Calculated properties

Compound  Symmetry  Theory  Incompressibility [GPa]
Lu2IrGe2  C2/m  r²SCAN  115